{"formula": "NpNiNa₂O₆", "sg": "No. 139", "xc": "r²SCAN+U", "nearest neighbours (Ni–O) [Å]": 1.87, "nearest neighbours (Np–O) [Å]": 1.92, "nearest neighbours (Na–O) [Å]": 2.76}
{"formula": "InBi₂S₄", "sg": "No. 55", "xc": "r²SCAN", "interband ε2 (3 eV)": 14, "interband ε2 (5 eV)": 9.8}
{"formula": "GaZnBa", "sg": "No. 44", "xc": "r²SCAN", "nearest neighbours (Zn–Ga) [Å]": 2.76, "nearest neighbours (Ba–Ga) [Å]": 3.30}
{"formula": "BiSn₂Sr₂", "sg": "No. 65", "xc": "r²SCAN+rVV10", "states at the Fermi level [per eV per atom]": 0.29}